[r2SCAN] ZrFe3Ge2(10-1) slab [P21/m]: work function = 3.81 eV
[r2SCAN] Sc6Pd5 [Immm], (100) surface: work function = 3.58 eV
[r2SCAN] Y5MgIn3 [P63/mcm], (11-22) surface: work function = 3.53 eV
[r2SCAN] Y2Tl3(121) slab [P4/m]: work function = 3.81 eV
[r2SCAN+rVV10] D022 NbAl3(110) slab [I4/mmm]: work function = 4.13 eV
[r2SCAN] TiNiGa(30-32) slab [P-62m]: work function = 4.20 eV
[r2SCAN] Mn3CrSe6(11-26) slab [R-3]: work function = 5.18 eV
[LDA] MoCr3(201) slab [Cmcm], no spin: work function = 4.46 eV
[r2SCAN] Y12Ni6Zn(211) slab [Im-3]: work function = 3.05 eV
[r2SCAN] Zr2WSi2(111) slab [P4/mbm]: work function = 4.19 eV
[r2SCAN] Hf3N(0001) slab [P6322]: work function = 4.50 eV
[r2SCAN] TiVFe6(312) slab [P4/mmm]: work function = 4.02 eV
[r2SCAN] Pd2Zn(210) slab [Pnma]: work function = 4.83 eV
[r2SCAN] HfGe(010) slab [Cmcm]: work function = 4.43 eV
[r2SCAN] HfTaRe(103) slab [Imma]: work function = 4.03 eV
[r2SCAN+rVV10] ScPtGe [Pnma], (210) surface: work function = 3.98 eV
[r2SCAN+rVV10] Y2Ga(013) slab [Pnma]: work function = 3.39 eV
[r2SCAN+rVV10] PbTe2(001) slab [I4/mcm]: work function = 3.47 eV
[r2SCAN] ZrMo7 [P4/mmm], (112) surface: work function = 4.38 eV
[r2SCAN] Nb2OsB2 [P4/mnc], (101) surface: work function = 4.46 eV
[r2SCAN] Th2In(101) slab [I4/mcm]: work function = 3.25 eV
[r2SCAN] LiZn3Ga(10-1) slab [P21/m]: work function = 3.83 eV
[r2SCAN] CaCu5-type LaCu5(30-31) slab: work function = 3.55 eV
[r2SCAN+rVV10] YPd5Al2(100) slab [I4/mmm]: work function = 4.39 eV